| formula | symmetry | case | method | remark | result |
|---|---|---|---|---|---|
| TaW2Ti | Imm2 | - | HSE06 hybrid DFT | - | calculated band gap 0.00 eV |
| ordered In<sub>0.5</sub>Al<sub>0.25</sub>Ga<sub>0.25</sub>Te | No. 121 | - | DFT (PBEsol) | - | density of states within about 0.2 eV of the Fermi level 0.145 states/eV per atom |
| K<sub>3</sub>Bi<sub>3</sub>Te<sub>2</sub>SSe<sub>3</sub> | No. 8 | - | HSE06 hybrid DFT | doubtful: it includes the strain energy of another functional's geometry | energy of mixing from KBiSSe and KBiTeSe in the R3m structure 15.12 meV/atom |
| Pb<sub>2</sub>CdSnTe<sub>4</sub> | No. 160 | +2% strain along [0001], no Poisson relaxation | HSE06 hybrid DFT | - | calculated smallest direct gap 1.113 eV; energy relative to the unstrained cell 0.999 meV/atom; uniaxial stress, positive in tension 0.539 GPa |
| LaAsO<sub>4</sub> | No. 88 | - | DFT (PBEsol) | - | calculated band gap 3.96 eV |
| LaIrIn<sub>2</sub> | No. 63 | - | optB88-vdW | - | density of states within about 0.4 eV of the Fermi level 0.552 states/eV per atom |
| YRuAl | No. 189 | - | DFT (PBEsol) | without LO-TO splitting | highest zone-center phonon frequency 326 cm⁻¹ |
| Sc<sub>2</sub>RuP | No. 38 | - | PBEsol+DMFT | - | largest lasting moment of a d shell in the paramagnet 0.089 μB; largest instantaneous moment of a d shell 1.445 μB; mass enhancement of the quasiparticles 1.055 |
| LiBC | P-6m2 | - | DFT (PBEsol) | - | density 2.168 g/cm³; mean distance to the nearest neighbour 1.841 Å; lattice constant a 2.739 Å; lattice constant c 3.509 Å; mean distance from the Li site to its 18 nearest neighbours 2.487 Å |
| TaW<sub>2</sub>ReP<sub>4</sub> | No. 187 | - | mBEEF | - | formation energy -0.36 eV per atom |
| C40 VSi<sub>2</sub> | - | applied [11-20]–[1-100] shear of +2.25% | r2SCAN meta-GGA | without LO-TO splitting | highest zone-center phonon frequency 430 cm⁻¹ |
| CdAlSbTe | No. 160 | - | MGGAC | - | calculated band gap 2.37 eV |
| RuRhPtAl<sub>3</sub> | No. 38 | - | HSE06 hybrid DFT | - | lowest optical phonon at the zone centre (negative if imaginary) 113.2 cm⁻¹ |
| W<sub>2</sub>Mn<sub>3</sub>CoGa<sub>2</sub> | No. 107 | - | r2SCAN meta-GGA | - | volume 12.6 Å³ per atom |
| TiPd<sub>4</sub> | No. 87 | lattice parameters set to CrPd<sub>4</sub> values | r2SCAN meta-GGA | without LO-TO splitting | highest zone-center phonon frequency 198 cm⁻¹ |
| ScNbO4 | C2/m | - | DFT (PBEsol) | - | shear modulus (Hill average) 51.72 GPa; Young's modulus (Hill average) 140.4 GPa; Poisson's ratio (Hill average) 0.357; longitudinal speed of sound in a polycrystal 7.524 km/s; transverse speed of sound in a polycrystal 3.544 km/s |